Calculated properties

At the MACE-MPA-0 (machine-learned potential) level, a neutral Nb-on-Zr antisite defect (NbZr) in N<sub>6</sub>Nb<sub>5</sub>Zr (R32, No. 155) (pure-element reservoirs, 48-atom supercell) shows an energy of formation of 1.13 eV.
At the HSE06 level, AsC<sub>4</sub>PSe<sub>2</sub>Sn<sub>8</sub> (Imm2, No. 44) (remark: doubtful: it includes the strain energy of another functional's geometry) shows an excess enthalpy over a mechanical mixture of P-6m2 Sn<sub>4</sub>C<sub>2</sub>AsSe and P-6m2 Sn<sub>4</sub>C<sub>2</sub>PSe of 1.423 meV atom⁻¹.